formula  space group  case  functional  remark  result
elemental tantalum  Im-3m  (110)[001] shear loading, all other σij = 0  r2SCAN  past the first instability in r2SCAN  τ_true(γ = 17.5%) 10.3 GPa; τ_true(γ = 21%) 12.3 GPa; τ_true(γ = 24.5%) 14.2 GPa; τ_true(γ = 28%) 15.7 GPa; τ_true(γ = 31.5%) 15.8 GPa; τ_true(γ = 35%) 15.7 GPa
O at the asymmetric 82° grain boundary (-1 3 -2)/(-1 0 1) in C54 TiSi2  -  lowest arrangement found, 4.97 solute atoms per nm², with a the shortest axis and c the longest  r2SCAN  not checked against measurements; the solute changed the boundary's structure; a lower structure may exist  mean E_seg per solute atom (vs. most stable site in bulk TiSi2, negative = bound) -2.07 eV